Calculations on lithium aluminum telluride (LiAlTe2) [Ibam] with r²SCAN+rVV10 yield an E_form of -0.78 eV per atom.
Calculations on Li2 Na1 Sb1 [Fm-3m] with DFT (r2SCAN) (remark: without LO-TO splitting) yield an ω_max(Γ) of 300 1/cm.